| Formula | System | Theory | Shortest Mn–O bond length, q = +3 [Å] | Magnitude of the Mn displacement from its lattice site for defect charge +3 [Å] | Shortest Mn–O bond length, q = +1 [Å] | Magnitude of the Mn displacement from its lattice site for defect charge +1 [Å] | Shortest Mn–O bond length, q = 0 [Å] | Magnitude of the Mn displacement from its lattice site for defect charge 0 [Å] |
|---|---|---|---|---|---|---|---|---|
| baddeleyite (zirconia) | manganese substitutional on zirconium (MnZr) | HSE06 | 1.80 | 0.43 | 1.85 | 0.38 | 1.84 | 0.30 |